Computed values

CuAu-ordered GaAlAs₂, Mn(Ga), an ordered alloy, with the pure elements as reservoirs | hybrid DFT (HSE06) (remark: a hybrid suits this metal reservoir poorly; not checked against measurements) | formation energy with the Fermi level at midgap -0.06 eV | thermodynamically stable charge state at EF = E_VBM + Eg/2 -1 e | charge-state 0 formation energy (EF at the VB maximum) 0.58 eV | charge-state -1 formation energy (EF at the VB maximum) 0.87 eV
InAl7N8 (space group Cm), interstitial Li, an ordered alloy, with the pure elements as reservoirs | hybrid DFT (HSE06) (remark: a lower state may be missing; not checked against measurements) | formation energy with the Fermi level at midgap 0.49 eV | thermodynamically stable charge state at EF = E_VBM + Eg/2 1 e | charge-state +1 formation energy (EF at the VB maximum) -1.78 eV
β-trisilicon tetranitride, Sc(Si), with the pure elements as reservoirs | hybrid DFT (HSE06) (remark: a hybrid suits this metal reservoir poorly; not checked against measurements) | formation energy with the Fermi level at midgap -0.06 eV | thermodynamically stable charge state at EF = E_VBM + Eg/2 -1 e | charge-state 0 formation energy (EF at the VB maximum) 2.24 eV | charge-state -1 formation energy (EF at the VB maximum) 2.82 eV | charge-state -3 formation energy (EF at the VB maximum) 14.27 eV
cuprite (dicopper oxide), Tiᵢ, with the pure elements as reservoirs | rev-vdW-DF2 with HSE06 band edges (remark: a lower state may be missing; not checked against measurements) | formation energy with the Fermi level at midgap 0.43 eV | thermodynamically stable charge state at EF = E_VBM + Eg/2 2 e
rhombohedral molybdenum(IV) sulfide, Mgᵢ, with the pure elements as reservoirs | rev-vdW-DF2 with HSE06 band edges (remark: a lower state may be missing; not checked against measurements) | formation energy with the Fermi level at midgap -0.07 eV | thermodynamically stable charge state at EF = E_VBM + Eg/2 2 e
c-boron monophosphide, Siᵢ, with the pure elements as reservoirs | hybrid DFT (HSE06) (remark: a lower state may be missing; not checked against measurements) | formation energy with the Fermi level at midgap 8.51 eV | thermodynamically stable charge state at EF = E_VBM + Eg/2 0.00 e | charge-state +2 formation energy (EF at the VB maximum) 6.98 eV | charge-state +1 formation energy (EF at the VB maximum) 7.74 eV | charge-state 0 formation energy (EF at the VB maximum) 8.51 eV
cubic boron monoarsenide (space group F4̄3m), Al(B), with the pure elements as reservoirs | r2SCAN with HSE06 band edges (remark: not checked against measurements) | formation energy with the Fermi level at midgap 1.05 eV | thermodynamically stable charge state at EF = E_VBM + Eg/2 0.00 e
hafnium zirconate (HfZrO₄) (space group Cmmm), P(Zr), with the pure elements as reservoirs | hybrid DFT (HSE06) (remark: a hybrid suits this metal reservoir poorly; not checked against measurements) | formation energy with the Fermi level at midgap 6.35 eV | thermodynamically stable charge state at EF = E_VBM + Eg/2 1 e | charge-state +1 formation energy (EF at the VB maximum) 3.69 eV | charge-state -1 formation energy (EF at the VB maximum) 10.88 eV
tetragonal barium titanium oxide (space group P4mm), Asᵢ, with the pure elements as reservoirs | r2SCAN with HSE06 band edges (remark: the perfect host is probably unstable at 0 K; a lower state may be missing; not checked against measurements) | formation energy with the Fermi level at midgap 3.46 eV | thermodynamically stable charge state at EF = E_VBM + Eg/2 3 e
B-tantalum(V) oxide, Bᵢ, with the pure elements as reservoirs | r2SCAN with HSE06 band edges (remark: a lower state may be missing; not checked against measurements) | formation energy with the Fermi level at midgap -3.35 eV | thermodynamically stable charge state at EF = E_VBM + Eg/2 3 e
c-boron nitride, Oᵢ, with the pure elements as reservoirs | r2SCAN with HSE06 band edges (remark: a lower state may be missing; not checked against measurements) | formation energy with the Fermi level at midgap 6.56 eV | thermodynamically stable charge state at EF = E_VBM + Eg/2 0.00 e
wurtzite zinc monoxide, Hf(Zn), with the pure elements as reservoirs | hybrid DFT (HSE06) (remark: a hybrid suits this metal reservoir poorly; not checked against measurements) | formation energy with the Fermi level at midgap -5.47 eV | thermodynamically stable charge state at EF = E_VBM + Eg/2 2 e | charge-state +2 formation energy (EF at the VB maximum) -8.02 eV
Al₇BN₈ (space group Cm), Y(B), an ordered alloy, with the pure elements as reservoirs | r2SCAN with HSE06 band edges (remark: not converged with the cell's size; not checked against measurements) | formation energy with the Fermi level at midgap -2.21 eV | thermodynamically stable charge state at EF = E_VBM + Eg/2 0.00 e
wurtzite gallium mononitride (space group P6₃mc), P(Ga), with the pure elements as reservoirs | hybrid DFT (HSE06) (remark: not checked against measurements) | formation energy with the Fermi level at midgap 0.14 eV | thermodynamically stable charge state at EF = E_VBM + Eg/2 2 e | charge-state +2 formation energy (EF at the VB maximum) -3.08 eV
antimonselite (antimony(III) selenide), B(Sb), on the 4c site with 6 Se neighbours at a mean 2.95 Å, with the pure elements as reservoirs | hybrid DFT (HSE06) (remark: not checked against measurements) | formation energy with the Fermi level at midgap 1.04 eV | thermodynamically stable charge state at EF = E_VBM + Eg/2 0.00 e | charge-state 0 formation energy (EF at the VB maximum) 1.04 eV
2H-molybdenum(IV) selenide (space group P6₃/mmc), Mgᵢ, with the pure elements as reservoirs | rev-vdW-DF2 with HSE06 band edges (remark: a lower state may be missing; not checked against measurements) | formation energy with the Fermi level at midgap 0.41 eV | thermodynamically stable charge state at EF = E_VBM + Eg/2 2 e
beta-MoSi2 (space group P6222), interstitial O, with the pure elements as reservoirs | r2SCAN with HSE06 band edges (remark: an unsure finite-size correction; a lower state may be missing; not checked against measurements) | formation energy with the Fermi level at midgap 0.74 eV | thermodynamically stable charge state at EF = E_VBM + Eg/2 0.00 e
zircon-type hafnium(IV) silicate, B(Hf), with the pure elements as reservoirs | hybrid DFT (HSE06) (remark: a hybrid suits this metal reservoir poorly; not checked against measurements) | formation energy with the Fermi level at midgap 8.14 eV | thermodynamically stable charge state at EF = E_VBM + Eg/2 -1 e | charge-state +3 formation energy (EF at the VB maximum) 7.64 eV | charge-state +2 formation energy (EF at the VB maximum) 8.28 eV | charge-state +1 formation energy (EF at the VB maximum) 9.03 eV | charge-state -1 formation energy (EF at the VB maximum) 11.75 eV
2H-WS2 (space group P63/mmc), Cu on W's site, with the pure elements as reservoirs | rev-vdW-DF2 with HSE06 band edges (remark: not checked against measurements) | formation energy with the Fermi level at midgap 5.30 eV | thermodynamically stable charge state at EF = E_VBM + Eg/2 -1 e
B4C (space group Cm), Sb on C's site, on the 2a site with 6 B neighbours at a mean 1.74 Å, with the pure elements as reservoirs | rev-vdW-DF2 with HSE06 band edges (remark: not converged with the cell's size; not checked against measurements) | formation energy with the Fermi level at midgap 6.45 eV | thermodynamically stable charge state at EF = E_VBM + Eg/2 1 e
Pb2ZrTiO6 (space group R3m), Ga on Pb's site, on the 3a site with 9 O neighbours at a mean 2.77 Å, with the pure elements as reservoirs | hybrid DFT (HSE06) (remark: not checked against measurements) | formation energy with the Fermi level at midgap 0.11 eV | thermodynamically stable charge state at EF = E_VBM + Eg/2 1 e | charge-state +1 formation energy (EF at the VB maximum) -1.85 eV | charge-state -1 formation energy (EF at the VB maximum) 2.96 eV
ZB indium monophosphide, C(P), with the pure elements as reservoirs | hybrid DFT (HSE06) (remark: not checked against measurements) | formation energy with the Fermi level at midgap 3.31 eV | thermodynamically stable charge state at EF = E_VBM + Eg/2 -1 e | charge-state -1 formation energy (EF at the VB maximum) 4.02 eV
β-gallia (space group C2/m), Mg(Ga), on the 4i site with 6 O neighbours at a mean 2.00 Å, with the pure elements as reservoirs | hybrid DFT (HSE06) (remark: a lower state may be missing; not checked against measurements) | formation energy with the Fermi level at midgap -0.42 eV | thermodynamically stable charge state at EF = E_VBM + Eg/2 -1 e | charge-state +1 formation energy (EF at the VB maximum) 0.44 eV | charge-state 0 formation energy (EF at the VB maximum) 0.90 eV | charge-state -1 formation energy (EF at the VB maximum) 1.69 eV
anatase titanium(IV) oxide (space group I4₁/amd), Fe(Ti), with the pure elements as reservoirs | hybrid DFT (HSE06) (remark: a hybrid suits this metal reservoir poorly; not checked against measurements) | formation energy with the Fermi level at midgap 5.81 eV | thermodynamically stable charge state at EF = E_VBM + Eg/2 -1 e | charge-state +2 formation energy (EF at the VB maximum) 4.83 eV | charge-state +1 formation energy (EF at the VB maximum) 5.63 eV | charge-state 0 formation energy (EF at the VB maximum) 6.57 eV | charge-state -1 formation energy (EF at the VB maximum) 7.65 eV